First-principles data

We ran DFT-PBEsol on a neutral H interstitial in LaYO3 [P1] (30-atom cell) and found that its total magnetization of the cell is 1 μ_B and its highest spin moment of any atom is 0.142 μ_B. When a neutral In monovacancy (site 1 of 2) in In₂Mg₃SiO₈ [P1] (supercell of 28 atoms) is calculated with AM05, the total magnetization of the cell is 3 μ_B and the highest spin moment of any atom is 0.632 μ_B. When N at the O position (site 1 of 3) in ZnMgGeO₄ [C2/m] (dopant: N, 12.5%) is calculated with optB88-vdW, the total magnetization of the cell is 1 μ_B and the highest spin moment of any atom is 0.519 μ_B. We ran r2SCAN+rVV10 on Mn at the Fe position in alpha-FeBiO₃ (substituted fraction x = 1/6) and found that its total magnetization of the cell is 1 μ_B and its highest spin moment of any atom is 3.746 μ_B. When a neutral Zn monovacancy in ZnMgSiO₄ [I2₁2₁2₁] (supercell of 28 atoms) is calculated with PBE+D3, the total magnetization of the cell is 2 μ_B and the highest spin moment of any atom is 0.315 μ_B. When Pb at the Al position (next to 1 Al and 3 S) in ordered AlSe₀.₅S₀.₅ [P6̄m2] (substituted fraction x = 1/16) is calculated with PBE+D3(BJ) (remark: doubtful), the total magnetization of the cell is 0.339 μ_B and the highest spin moment of any atom is 0.009 μ_B. We ran DFT-PBEsol on O at the F position in cadmium fluoride CdF₂ [I4/mmm] (4.17% O-doped, under -1.2% (001) epitaxial strain) and found that its total magnetization of the cell is 1 μ_B and its highest spin moment of any atom is 0.696 μ_B. When Pb substituting for In in InGa2AlO6 [R3] (1 in 4) is calculated with DFT (LDA) (remark: doubtful), the total magnetization of the cell is 0.926 μ_B. When Ge substituting for Sb in hexagonal Na3Sb [P63/mmc] (1 in 6) is calculated with DFT-r2SCAN, the total magnetization of the cell is 1 μ_B and the highest spin moment of any atom is 0.231 μ_B. When a neutral Sc-on-Nb antisite in wolframite-type ScNbO4 [P2/c] (24-atom cell) is calculated with DFT-PBEsol, the total magnetization of the cell is 2 μ_B and the highest spin moment of any atom is 0.315 μ_B. We ran PBEsol+D3 on neutral Li at an interstitial site in zinc-blende SiC (supercell of 32 atoms) (remark: doubtful: the moment doesn't fit the electron count, so bands are partly filled on this k-mesh) and found that its total magnetization of the cell is 0.674 μ_B and its highest spin moment of any atom is 0.009 μ_B. When N substituting for O (next to 1 Nb and 1 V) in VNbO4 [Imm2] (25% N) is calculated with DFT-HSE06, the total magnetization of the cell is 1 μ_B and the highest spin moment of any atom is 0.738 μ_B. We ran DFT-PBEsol on a neutral Na monovacancy (6-fold site) in Sr₂Na₂CS [P6̄] (supercell of 36 atoms) and found that its total magnetization of the cell is 1 μ_B and its highest spin moment of any atom is 0.145 μ_B. When O at the N position (next to 3 In and 3 Sc) in yttrium scandium indium nitride YScIn₂N₄ [R3m] (dopant: O, 25%) is calculated with RPBE (remark: doubtful), the total magnetization of the cell is 0.362 μ_B and the highest spin moment of any atom is 0.102 μ_B. When a neutral Si monovacancy (site 3 of 3) in ordered Sn₀.₄Si₀.₆C [R3m] (supercell of 30 atoms) is calculated with DFT-PBEsol (remark: doubtful: the moment doesn't fit the electron count, so bands are partly filled on this k-mesh), the total magnetization of the cell is 0.701 μ_B and the highest spin moment of any atom is 0.268 μ_B. We ran DFT-PBEsol on a neutral Ga monovacancy (4-fold site) in gallium lutetium oxide GaLuO₃ [Cm] (supercell of 30 atoms) and found that its total magnetization of the cell is 3 μ_B and its highest spin moment of any atom is 0.459 μ_B.